Simulation summary

Q: What does DFT (PBEsol) give for wurtzite ZnO with Be on 16.7% of the cation sites (stress-free, one quasi-random Zn40Be8O48 cell, uniform polarization reversal through the layered hexagonal structure) (remark: not checked against measurements)?
A: The switching barrier is 175.1 meV per formula unit, the energy of the reversed state relative to the start, with the dopants left in place is -0.2 meV per formula unit and the spontaneous polarization (half the charge switched along c) is 90.8 μC/cm².

Task: estimate the LAK + defect scattering theory result for C on Si's site in ZrSi in Cmcm (remark: not checked against measurements).
Answer: residual resistivity in the dilute limit (averaged over directions) 7.95 μΩ cm per at.%

Q: What does harmonic transition-state theory on rev-vdW-DF2 give for the elementary step CFO* + * → CF* + O* on Co(0001) (remark: this method missed its lab check on barriers)?
A: The log10 of the forward rate constant in s⁻¹ (200 °C) is 3.1, the log10 of the forward rate constant in s⁻¹ (300 °C) is 4.7, the log10 of the forward rate constant in s⁻¹ (400 °C) is 5.9 and the log10 of the backward rate constant in s⁻¹ (300 °C, per site at unit coverages) is 0.0.

Task: estimate the HSE06 on r²SCAN geometries result for an Al atom dissolved interstitially in amorphous CaMgSi2O6 (charge +1, Fermi level at mid-gap, mean over cells' lowest sites) (remark: not checked against measurements; a learned potential made the glass).
Answer: solution energy (against a free Al atom) -4.58 eV

Task: estimate the ωB97M-V//PBE0-D3(BJ) result for the gas-phase reaction InF2Cl → InFCl + F (remark: not checked against measurements).
Answer: bond dissociation enthalpy at 298 K 433.4 kJ/mol, Gibbs energy of reaction at 298 K and 1 bar 392 kJ/mol, Gibbs energy of reaction at 500 K and 1 bar 363 kJ/mol and Gibbs energy of reaction at 700 K and 1 bar 335 kJ/mol

Q: What does harmonic transition-state theory on rev-vdW-DF2 give for the reaction IrF* → Ir* + F* on Ir(211) precovered with 5.5 F per nm² (1.09 nm² cell) (remark: this method missed its lab check on clean surfaces' barriers; the barrier may be too high, as the path starts above the reactants' lowest state; may be too fast, as any rise to the separated fragments isn't counted)?
A: The log10 of the forward rate constant in s⁻¹ (200 °C) is -5.1, the log10 of the forward rate constant in s⁻¹ (300 °C) is -2.1 and the log10 of the forward rate constant in s⁻¹ (400 °C) is 0.0.

Task: estimate the ωB97M-V//r²SCAN+rVV10 result for the ligand transfer O* + SF4 → O-SF3* + F*, which hands F to a top Ga atom (originally bonded to 3 O) on adsorbate-free β-Ga2O3(010) (1.37 nm² cell) (remark: not checked against measurements; the surface is metastable, as it has a lower form).
Answer: reaction energy (from the separated reactants to the product) -2.30 eV

Q: What does HSE06-D3(BJ)//r²SCAN+rVV10 with a CCSD(T) cluster correction give for the reaction Si2H6(g) → Si2H5* + H* (dissociative adsorption) at the two atoms of the upper terrace's last dimer (bare Si and bare Si) on otherwise H-covered Si(001)-2×1 with rebonded SB steps (4.73 nm² cell) (remark: r2SCAN+rVV10 missed its lab check on barriers; a bare dimer is flat rather than buckled in some state)?
A: The transition-state energy (relative to the separated reactants) is -0.07 eV and the reverse barrier is 2.30 eV.

Task: estimate the transition-state theory on rev-vdW-DF2//r²SCAN+rVV10 result for bis(ethylcyclopentadienyl)ruthenium adsorbed on a full inhibitor layer of butylphosphonic acid (bound by BuPO3H2 → PC4H10O3* + ½ H2; 5.9 per nm²), less one molecule per cell, on clean Mo(110) (1.54 nm² cell, gas at 10 Pa) (remark: not checked against measurements; the reference layer relaxed to a lower form; with estimated vibrations).
Answer: log10 of the equilibrium fractional coverage by the intact molecule, ignoring reactions (250 °C) -9.7

Q: What does r2SCAN meta-GGA give for the Σ3 (112)[1-10] symmetric tilt grain boundary in CsCl-type RhAl?
A: The shortest Al-Al distance is 2.68 Å, the shortest Al-Rh distance is 2.50 Å and the shortest Rh-Rh distance is 2.75 Å.

Q: What does r2SCAN meta-GGA give for Hf3Nb2Ga3 in P6_3/mcm (r2SCAN structure)?
A: The ballistic conductance per area (across the (0001) plane) is 0.253 ×10¹⁵ S/m², the ballistic conductance per area (across the (10-10) plane) is 0.209 ×10¹⁵ S/m², the ballistic conductance per area (across the (11-20) plane) is 0.212 ×10¹⁵ S/m² and the ballistic conductance per area (across the (10-11) plane) is 0.257 ×10¹⁵ S/m².

Task: estimate the LAK ΔSCF on r²SCAN geometries result for a Ga atom (neighbours O at 1.83, 1.85 and 1.85 Å; H at 1.71 Å; nearest metal In at 2.95 Å; 1.71 Å from the defect) at an O vacancy holding one H (charge +1; as H on metal; the missing O was bonded to 2 In, 1 Ga and 1 Zn; nearest metals Ga at 2.0 Å, In at 2.0 Å, In at 2.5 Å, Zn at 2.8 Å and Zn at 3.5 Å) in a-InGaZnO4 at a low density of 4.75 g/cm³ (remark: not checked against measurements; a learned potential made the glass; without the cell's charged background, about 0.2 eV higher per unit of positive charge).
Answer: core-level Ga 2p binding-energy shift (relative to its element's mean in the defect-free film) 0.53 eV